DFT results

Within AM05, ordered Na2S0.5Se0.5 (No. 123) (remark: doubtful) is found to have a hole conductivity effective mass (directional harmonic mean) of 0.869 m_e.
the magnesium cadmium mercury selenide Mg2Cd2HgSe5 (No. 156) was studied in MACE-MPA-0 (machine-learned potential), where its atomic volume equals 29 Å³ per atom.
the barium strontium hafnium oxide BaSrHf2O6 (No. 123) (4.5 GPa) was studied in r2SCAN, where its calculated Eg equals 4.3 eV.
ordered AlSb0.75P0.25 (No. 215) (+3% axial strain along [111] at fixed cross-section) was studied in HSE06@PBE, where its calculated Eg equals 1.3 eV.